{"formula": "W3S2", "sg": "I4/mmm, no. 139", "xc": "rVV10", "DOS within ~0.2 eV of E_F [states/eV per atom]": 0.832}
{"formula": "Ti3Ni3PtAs4", "sg": "Cm, no. 8", "xc": "GW (G0W0 from r2SCAN)", "calculated min. direct gap [eV]": 1.181}
{"formula": "Sc2GeO4", "sg": "R-3m", "xc": "DFT-PBEsol", "orientationally averaged effective hole mass (harmonic average) [m0]": 2.212}
{"formula": "Fe2N", "sg": "P-3m1, no. 164", "xc": "DFT-PBEsol", "magnetic moment per atom [μB per atom]": 1.10, "experiment": "Fe2N (ζ, Pbcn): saturation moment per atom 0.033 μB (0 K)"}